Simulation summary

formula & case & theory & remark & result \\
\hline
thermal atomic layer deposition of MoSi$_{2}$ from MoF$_{6}$ followed by SiH$_{3}$CH$_{3}$ on the Si-terminated (112) surface of tetragonal MoSi$_{2}$ & doses: 10 Pa for 2 s then 100 Pa for 10 s, with 5 s purges & a mean-field microkinetic model on r2SCAN+rVV10//rev-vdW-DF2 (worse than guessing on published processes) & this model missed its lab check; some by-products' volatility is assumed; saturation is unsure, as dense layers rebuild the surface; self-limited growth, off the film's composition & net Mo deposition per ALD cycle at 200 °C 0.69 atoms/nm²; net Si deposition per ALD cycle at 200 °C 0.00 atoms/nm² \\
thermal ALD of Mo on Mo(110) from Mo(PhMe)2, then HCOOH & doses: 10 Pa for 2 s then 100 Pa for 10 s, with 5 s purges & a mean-field microkinetic model on RPBE//rev-vdW-DF2 (worse than guessing on published processes) & this model missed its lab check; the model has no sink for the precursor's carbon, so any that stays limits growth; saturation is unsure, as dense layers rebuild the surface; no growth of Mo; that may be false, as this functional puts deposition too far uphill & net Mo deposition per ALD cycle at 400 °C 0.015 atoms/nm² \\
thermal ALD of Mo3Si on Si-terminated Mo3Si(110) from MoCl5, then Si3H8 & doses: 10 Pa for 2 s then 100 Pa for 10 s, with 5 s purges & a mean-field microkinetic model on r2SCAN+rVV10//rev-vdW-DF2 (worse than guessing on published processes) & this model missed its lab check; some by-products' volatility is assumed; self-limited growth, off the film's composition; the amount may depend on the film's assumed reach & net Mo deposition per ALD cycle at 300 °C 0.27 atoms/nm²; net Si deposition per ALD cycle at 300 °C 0.54 atoms/nm²; net Mo deposition per ALD cycle at 400 °C 2.6 atoms/nm²; net Si deposition per ALD cycle at 400 °C 5.3 atoms/nm² \\